{"compound": "Li2Ni13Au5", "space_group": "C2/m", "system": "pair arrangement: intermediate", "method": "r²SCAN", "density of electronic states g(E) within roughly 0.4 eV on either side of the Fermi level [states/eV per atom]": 0.973, "spin polarization near the Fermi level [%]": -67.92, "total spin magnetic moment of the cell [μ_B]": 8.331, "maximum local spin moment [μ_B]": 0.707}
{"compound": "Mg4AuZn3", "space_group": "R-3m", "system": "(10-10) facet, 4.0 Å thick", "method": "HSE03", "remark": "doubtful", "density of electronic states g(E) within roughly 0.2 eV on either side of the Fermi level [states/eV per atom]": 0.372}
{"compound": "Ag5Sn", "space_group": "Cmmm", "system": "(100) facet, 6.3 Å thick", "method": "r²SCAN", "density of electronic states g(E) within roughly 0.2 eV on either side of the Fermi level [states/eV per atom]": 0.374}
{"compound": "MgLa2Al", "space_group": "P4/mmm", "method": "r²SCAN", "ΔH_f [eV/atom]": -0.26}
{"compound": "Ta3MoSi2C6", "space_group": "P3m1", "system": "neutral silicon on the molybdenum site (SiMo), 48 atoms per supercell", "method": "PBEsol", "density of electronic states g(E) within roughly 0.4 eV on either side of the Fermi level [states/eV per atom]": 0.357}
{"compound": "BaNiGe2", "space_group": "R-3m", "method": "r²SCAN", "ΔH_f [eV/atom]": -0.51}
{"compound": "ThCr2Si2-type BaCu2S2", "method": "LDA", "remark": "doubtful", "calculated maximum gap around the Fermi energy [eV]": 0.412, "expt.": "BaCu2S2 (α, Pnma): band gap 2.3 eV"}
{"compound": "V15W", "space_group": "Cmmm", "system": "neutral vanadium vacancy (Vac_V) (site 4 of 7), in the tungsten-rich limit, using a cell of 32 atoms", "method": "PET-OMAD-S (machine-learned potential)", "ΔE_f [eV]": 2.43}